First-principles data

Sc2Pd2Ga3Ge (Cm) / r2SCAN meta-GGA / average atomic basin volume of scandium from Bader analysis: 11.6 Å³ / average atomic basin volume of palladium from Bader analysis: 20.6 Å³ / average atomic basin volume of gallium from Bader analysis: 16.8 Å³ / average atomic basin volume of germanium from Bader analysis: 19.1 Å³
RbK3Zn4Cl12 (R32) / r²SCAN+rVV10 / average atomic basin volume of rubidium from Bader analysis: 30.2 Å³ / average atomic basin volume of potassium from Bader analysis: 21.0 Å³ / average atomic basin volume of zinc from Bader analysis: 16.0 Å³ / average atomic basin volume of chlorine from Bader analysis: 37.8 Å³
Ca2Pt5Be4 (Fmmm) / r2SCAN meta-GGA / average atomic basin volume of calcium from Bader analysis: 13.3 Å³ / average atomic basin volume of platinum from Bader analysis: 27.1 Å³ / average atomic basin volume of beryllium from Bader analysis: 2.6 Å³
Zr3Ir6Si5 (Pmmn) / r2SCAN meta-GGA / average atomic basin volume of zirconium from Bader analysis: 13.4 Å³ / average atomic basin volume of iridium from Bader analysis: 21.0 Å³ / average atomic basin volume of silicon from Bader analysis: 10.7 Å³
Ca2Cu2Ag (P4/mbm) / r2SCAN meta-GGA / average atomic basin volume of calcium from Bader analysis: 14.5 Å³ / average atomic basin volume of copper from Bader analysis: 23.8 Å³ / average atomic basin volume of silver from Bader analysis: 30.5 Å³
Sc6Bi5Te (C2/m) / r²SCAN+rVV10 / average atomic basin volume of scandium from Bader analysis: 12.7 Å³ / average atomic basin volume of bismuth from Bader analysis: 40.5 Å³ / average atomic basin volume of tellurium from Bader analysis: 39.1 Å³
C4H6N4 (C2/c) / r²SCAN+rVV10 / average atomic basin volume of carbon from Bader analysis: 9.0 Å³ / average atomic basin volume of hydrogen from Bader analysis: 3.9 Å³ / average atomic basin volume of nitrogen from Bader analysis: 14.5 Å³
Ca3Pt2Sn4 (C2/m) / r2SCAN meta-GGA / average atomic basin volume of calcium from Bader analysis: 14.8 Å³ / average atomic basin volume of platinum from Bader analysis: 30.3 Å³ / average atomic basin volume of tin from Bader analysis: 30.3 Å³
C8H12MnN10O2 (Cc) / r²SCAN+rVV10 / average atomic basin volume of manganese from Bader analysis: 10.5 Å³ / average atomic basin volume of carbon from Bader analysis: 7.4 Å³ / average atomic basin volume of oxygen from Bader analysis: 16.9 Å³ / average atomic basin volume of nitrogen from Bader analysis: 13.4 Å³ / average atomic basin volume of hydrogen from Bader analysis: 6.2 Å³
ScZrCS (P-3m1) / r2SCAN meta-GGA / average atomic basin volume of scandium from Bader analysis: 9.9 Å³ / average atomic basin volume of zirconium from Bader analysis: 12.6 Å³ / average atomic basin volume of carbon from Bader analysis: 16.7 Å³ / average atomic basin volume of sulfur from Bader analysis: 22.6 Å³
CrVO2Br2 (Pmm2) / r²SCAN+U+rVV10 / average atomic basin volume of chromium from Bader analysis: 8.7 Å³ / average atomic basin volume of vanadium from Bader analysis: 8.8 Å³ / average atomic basin volume of oxygen from Bader analysis: 12.1 Å³ / average atomic basin volume of bromine from Bader analysis: 32.4 Å³
SrHgRuO5 (P6_3/m) / r2SCAN meta-GGA / average atomic basin volume of strontium from Bader analysis: 17.2 Å³ / average atomic basin volume of mercury from Bader analysis: 19.3 Å³ / average atomic basin volume of ruthenium from Bader analysis: 10.7 Å³ / average atomic basin volume of oxygen from Bader analysis: 13.8 Å³
Rh2SnBi (P2_1/c) / r2SCAN meta-GGA / average atomic basin volume of rhodium from Bader analysis: 18.9 Å³ / average atomic basin volume of tin from Bader analysis: 18.5 Å³ / average atomic basin volume of bismuth from Bader analysis: 21.9 Å³
Sc2C (P-3m1) / r2SCAN meta-GGA / average atomic basin volume of scandium from Bader analysis: 17.4 Å³ / average atomic basin volume of carbon from Bader analysis: 19.3 Å³
ScNiB2 (Pnma) / r2SCAN meta-GGA / average atomic basin volume of scandium from Bader analysis: 9.7 Å³ / average atomic basin volume of nickel from Bader analysis: 12.0 Å³ / average atomic basin volume of boron from Bader analysis: 9.8 Å³
Sr3Pd2Au2Sn4 (Immm) / r2SCAN meta-GGA / average atomic basin volume of strontium from Bader analysis: 20.6 Å³ / average atomic basin volume of palladium from Bader analysis: 23.5 Å³ / average atomic basin volume of gold from Bader analysis: 34.3 Å³ / average atomic basin volume of tin from Bader analysis: 28.9 Å³
Y2IrZn16 (R3m) / r2SCAN meta-GGA / average atomic basin volume of yttrium from Bader analysis: 16.3 Å³ / average atomic basin volume of iridium from Bader analysis: 21.2 Å³ / average atomic basin volume of zinc from Bader analysis: 15.0 Å³
Ca2MgSn2 (P4/mbm) / r2SCAN meta-GGA / average atomic basin volume of calcium from Bader analysis: 16.0 Å³ / average atomic basin volume of magnesium from Bader analysis: 13.5 Å³ / average atomic basin volume of tin from Bader analysis: 48.8 Å³
C36H24Cl4N2O8 (P-1) / r²SCAN+rVV10 / average atomic basin volume of carbon from Bader analysis: 9.7 Å³ / average atomic basin volume of hydrogen from Bader analysis: 5.1 Å³ / average atomic basin volume of oxygen from Bader analysis: 17.4 Å³ / average atomic basin volume of nitrogen from Bader analysis: 13.5 Å³ / average atomic basin volume of chlorine from Bader analysis: 28.6 Å³
Ca4Ti4GeSi3O20 (P1) / r2SCAN meta-GGA / average atomic basin volume of calcium from Bader analysis: 11.9 Å³ / average atomic basin volume of titanium from Bader analysis: 6.7 Å³ / average atomic basin volume of germanium from Bader analysis: 7.6 Å³ / average atomic basin volume of silicon from Bader analysis: 2.8 Å³ / average atomic basin volume of oxygen from Bader analysis: 14.1 Å³
Ba2ZnSc(BO3)3 (P-1) / r2SCAN meta-GGA / average atomic basin volume of barium from Bader analysis: 23.8 Å³ / average atomic basin volume of zinc from Bader analysis: 11.4 Å³ / average atomic basin volume of scandium from Bader analysis: 8.4 Å³ / average atomic basin volume of boron from Bader analysis: 1.6 Å³ / average atomic basin volume of oxygen from Bader analysis: 15.1 Å³
Ba5CrN5 (C2/m) / r²SCAN+rVV10 / average atomic basin volume of barium from Bader analysis: 31.7 Å³ / average atomic basin volume of chromium from Bader analysis: 7.6 Å³ / average atomic basin volume of nitrogen from Bader analysis: 18.0 Å³
GaICl (C2/m) / r²SCAN+rVV10 / average atomic basin volume of gallium from Bader analysis: 17.2 Å³ / average atomic basin volume of iodine from Bader analysis: 47.9 Å³ / average atomic basin volume of chlorine from Bader analysis: 34.8 Å³
Tl4Pr3DyS8 (R-3m) / r²SCAN+rVV10 / average atomic basin volume of thallium from Bader analysis: 30.4 Å³ / average atomic basin volume of praseodymium from Bader analysis: 19.8 Å³ / average atomic basin volume of dysprosium from Bader analysis: 16.1 Å³ / average atomic basin volume of sulfur from Bader analysis: 30.4 Å³
Ca2Zn3Ga4Ge (P-4m2) / r2SCAN meta-GGA / average atomic basin volume of calcium from Bader analysis: 14.5 Å³ / average atomic basin volume of zinc from Bader analysis: 18.6 Å³ / average atomic basin volume of gallium from Bader analysis: 20.8 Å³ / average atomic basin volume of germanium from Bader analysis: 22.8 Å³
SrZnOS (Pnma) / r2SCAN meta-GGA / average atomic basin volume of strontium from Bader analysis: 18.3 Å³ / average atomic basin volume of zinc from Bader analysis: 12.6 Å³ / average atomic basin volume of oxygen from Bader analysis: 16.2 Å³ / average atomic basin volume of sulfur from Bader analysis: 30.9 Å³
PdCu7Zn4 (P-1) / r2SCAN meta-GGA / average atomic basin volume of palladium from Bader analysis: 16.1 Å³ / average atomic basin volume of copper from Bader analysis: 12.1 Å³ / average atomic basin volume of zinc from Bader analysis: 12.2 Å³
NiRh2Ir9 (P4/mmm) / r2SCAN meta-GGA / average atomic basin volume of nickel from Bader analysis: 9.5 Å³ / average atomic basin volume of rhodium from Bader analysis: 12.6 Å³ / average atomic basin volume of iridium from Bader analysis: 14.7 Å³
C15H15NSe2 (P-1) / r²SCAN+rVV10 / average atomic basin volume of carbon from Bader analysis: 10.4 Å³ / average atomic basin volume of hydrogen from Bader analysis: 6.2 Å³ / average atomic basin volume of nitrogen from Bader analysis: 13.3 Å³ / average atomic basin volume of selenium from Bader analysis: 29.8 Å³
Y2WIr3 (P63/mmc) / r2SCAN meta-GGA / average atomic basin volume of yttrium from Bader analysis: 14.0 Å³ / average atomic basin volume of tungsten from Bader analysis: 16.8 Å³ / average atomic basin volume of iridium from Bader analysis: 21.6 Å³
Tl5NpS4 (C2/m) / r²SCAN+rVV10 / average atomic basin volume of thallium from Bader analysis: 31.2 Å³ / average atomic basin volume of neptunium from Bader analysis: 20.6 Å³ / average atomic basin volume of sulfur from Bader analysis: 27.7 Å³
Bi2GeO5 (C2/c) / r2SCAN meta-GGA / average atomic basin volume of bismuth from Bader analysis: 18.8 Å³ / average atomic basin volume of germanium from Bader analysis: 8.2 Å³ / average atomic basin volume of oxygen from Bader analysis: 16.1 Å³